First-principles data

3C-SiC, vacancy–phosphorus defect pair (V(C)–P(Si)), 3C polytype, charge 0, spin 1/2, about Cs symmetry, nucleus: C with 4 Si at 1.88 to 1.91 Å, 4.79 Å from the atom with the most spin, mean of 2 alike by hybrid DFT (HSE06) -> ¹³C hyperfine A-tensor eigenvalue closest to zero 34.2 MHz, ¹³C hyperfine tensor eigenvalue with the second-largest absolute value 34.3 MHz, largest-magnitude principal value of the ¹³C hyperfine tensor 44.6 MHz, core contribution to A_iso(¹³C) -2.93 MHz